diffusion of the Ru vacancy along the coincidence interface of RuAl(110) with N-terminated TiN(111), 13:21 lattice match, 11.3° rotation, strains of 1.7% and -1.2% in TiN
functional: r²SCAN
remark: this method missed its lab check; an idealized interface
segregation energy from the same defect in bulk RuAl (negative if bound): -2.06 eV